DFT results

r2SCAN shifted to the HSE06 gap run on IrTi₂Ba₄O₁₀ (Cmce, orthorhombic) finished: refractive index na at 589 nm = 2.16, n (E ∥ b, λ = 589 nm) = 2.22, n (E ∥ c, λ = 589 nm) = 2.29
r2SCAN+U shifted to the HSE06 gap run on kieserite-type CoSO₄·H₂O finished: refractive index (589 nm, 48° from c) = 1.63, n (E ∥ b, λ = 589 nm) = 1.66, RI at 589 nm (vibration direction 22° from a) = 1.70; vs expt.: refractive index = 1.639
r2SCAN+rVV10 shifted to the HSE06 gap run on PbRbAs (P3m1, trigonal) finished: ordinary-ray index of refraction at a wavelength of 589 nm = 3.76, n (E ∥ c, λ = 589 nm) = 2.71
r2SCAN+U+rVV10 shifted to the HSE06 gap run on CrCs₃Br₆ (P2₁/c, monoclinic) finished: RI at 589 nm (vibration direction 15° from a) = 1.83, refractive index (589 nm, 19° from c) = 1.84, n (E ∥ b, λ = 589 nm) = 1.84
r2SCAN shifted to the HSE06 gap run on Ba2Eu2ZnPtO8 (Pnma) finished: refractive index na at 589 nm = 2.22, n (E ∥ b, λ = 589 nm) = 2.28, n (E ∥ c, λ = 589 nm) = 2.27
r2SCAN+rVV10 shifted to the HSE06 gap run on HfTe2S6 (C2/m) finished: RI at 589 nm (vibration direction 6° from a) = 3.49, index of refraction at 589 nm almost perpendicular to the ab-plane = 5.13, n (E ∥ b, λ = 589 nm) = 5.50
r2SCAN+U shifted to the HSE06 gap run on MoCa₂O₄ (Pbca, orthorhombic) finished: refractive index na at 589 nm = 2.22, n (E ∥ b, λ = 589 nm) = 2.26, n (E ∥ c, λ = 589 nm) = 2.18
r2SCAN shifted to the HSE06 gap run on NpAgBaO₅ (C2/c, monoclinic) finished: RI at 589 nm (vibration direction 19° from a) = 2.21, refractive index (589 nm, 45° from c) = 2.32, n (E ∥ b, λ = 589 nm) = 2.36
r2SCAN shifted to the HSE06 gap run on Os₂NaCs₃O₈ (P3̄m1, trigonal) finished: ordinary-ray index of refraction at a wavelength of 589 nm = 1.91, n (E ∥ c, λ = 589 nm) = 1.96
r2SCAN shifted to the HSE06 gap run on Na2DyHoS4 (P2/m) finished: refractive index at 589 nm normal to the ab plane = 2.23, n (E ∥ b, λ = 589 nm) = 2.37, refractive index na at 589 nm = 2.37
r2SCAN shifted to the HSE06 gap+SOC run on MoW₂Te₄Se₂ (P3m1, trigonal) finished: ordinary-ray index of refraction at a wavelength of 589 nm = 4.48, n (E ∥ c, λ = 589 nm) = 3.58
r2SCAN+rVV10 shifted to the HSE06 gap run on Tl2PbCeS4 (P2/m) finished: refractive index (589 nm, 31° from c) = 3.12, n (E ∥ b, λ = 589 nm) = 3.18, RI at 589 nm (vibration direction 13° from a) = 3.25
r2SCAN shifted to the HSE06 gap run on HfSc₂CaS₆ (R3, rhombohedral) finished: ordinary-ray index of refraction at a wavelength of 589 nm = 2.76, n (E ∥ c, λ = 589 nm) = 2.79
r2SCAN+U shifted to the HSE06 gap run on Sr4Ti3VO12 (I4/mmm) finished: ordinary-ray index of refraction at a wavelength of 589 nm = 2.34, n (E ∥ c, λ = 589 nm) = 2.33
r2SCAN+rVV10 shifted to the HSE06 gap run on Hg3UTe2Cl6 (P21/c) finished: refractive index at 589 nm nearly parallel to a* = 2.08, refractive index (589 nm, 6° from c) = 2.16, n (E ∥ b, λ = 589 nm) = 2.18
r2SCAN shifted to the HSE06 gap run on Cs2HPO3 (Pnma) finished: refractive index na at 589 nm = 1.62, n (E ∥ b, λ = 589 nm) = 1.61, n (E ∥ c, λ = 589 nm) = 1.61
r2SCAN+rVV10 shifted to the HSE06 gap run on C₂H₇IN₆ (Pna2₁, orthorhombic) finished: refractive index na at 589 nm = 1.80, n (E ∥ b, λ = 589 nm) = 1.74, n (E ∥ c, λ = 589 nm) = 1.71
r2SCAN+rVV10 shifted to the HSE06 gap run on SnH₆C₂OSF₂ (P1̄, triclinic) finished: refractive index (589 nm, 16° from c) = 1.66, RI at 589 nm (vibration direction 36° from a) = 1.73, refractive index at 589 nm in a direction 31° from the b axis = 1.77
r2SCAN+rVV10 shifted to the HSE06 gap run on Hg₂TlRbSe₄ (I222, orthorhombic) finished: refractive index na at 589 nm = 3.37, n (E ∥ b, λ = 589 nm) = 3.07, n (E ∥ c, λ = 589 nm) = 2.67
r2SCAN shifted to the HSE06 gap run on SnBeTl₂F₆ (P1, triclinic) finished: refractive index at 589 nm in a direction 7° from the b axis = 1.79, refractive index (589 nm, 20° from c) = 1.85, RI at 589 nm (vibration direction 8° from a) = 1.87
r2SCAN+U+rVV10 shifted to the HSE06 gap run on FeLiRbBr₄ (I4̄, tetragonal) finished: ordinary-ray index of refraction at a wavelength of 589 nm = 1.72, n (E ∥ c, λ = 589 nm) = 1.64
r2SCAN shifted to the HSE06 gap run on CaNaF₃ (Pnma, orthorhombic) finished: refractive index na at 589 nm = 1.40, n (E ∥ b, λ = 589 nm) = 1.39, n (E ∥ c, λ = 589 nm) = 1.40
r2SCAN+U shifted to the HSE06 gap run on SrV4O9 (P4/n) finished: ordinary-ray index of refraction at a wavelength of 589 nm = 1.89, n (E ∥ c, λ = 589 nm) = 2.15
r2SCAN+rVV10 shifted to the HSE06 gap run on C₁₂H₁₂Br₃N₂Sb (P1̄, triclinic) finished: refractive index (589 nm, 26° from c) = 1.88, refractive index at 589 nm in a direction 37° from the b axis = 1.98, RI at 589 nm (vibration direction 47° from a) = 2.11